Simulation summary

When TiSiC2 (P6_3mc) is calculated with PET-OMAD-S+D3(BJ) (machine-learned potential), the bulk modulus is 187 GPa. We ran GGA-PBEsol on MoCo3 intermetallic (I4/mmm) and found that its density is 10.08 g/cm³, its mean distance to the nearest neighbour is 2.513 Å, its lattice constant a is 3.556 Å, its lattice constant c is 7.103 Å and its mean distance from the Co site to its 12 nearest neighbours is 2.513 Å. We ran HSE on 4H-ZnS (P63mc) and found that its calculated band gap is 3.32 eV. In the lab, it shows a band gap of 3.85 eV (4H). When MgTi2Rh3 intermetallic (P4/mmm) is calculated with OFR2, the density of states within about 0.2 eV of the Fermi level is 0.740 states/eV per atom. We ran GGA-PBEsol on CaMnSi2O6 (R-3) (uniaxial strain ε = -2% along [11-20]) and found that its lowest optical phonon at the zone centre (negative if imaginary) is 101.4 cm⁻¹. We ran rVV10 on the indium selenide InSe (C2/m) (uniaxial strain ε = -1.5% along [001]) (remark: doubtful: it relaxed to a cell whose proportions differ from the given one's by over 8%) and found that its volume is 27.7 Å³ per atom. When K2TeO4 (I4/mmm) is calculated with HSE, the elastic constant C13 is 26.22 GPa, the elastic constant C33 is 93.49 GPa, the elastic constant C44 is 21.94 GPa, the Poisson's ratio (Hill average) is 0.240, the longitudinal speed of sound in a polycrystal is 5.547 km/s and the transverse speed of sound in a polycrystal is 3.242 km/s. When Zr3GeO8 (I-42m) (ε_biax = +2% in the (110) plane, all other strains zero) is calculated with GGA-PBEsol, the lowest optical phonon at the zone centre (negative if imaginary) is 112.4 cm⁻¹, the mean electronic relative permittivity is 5.275 and the long-wavelength refractive index (mean over directions) is 2.297.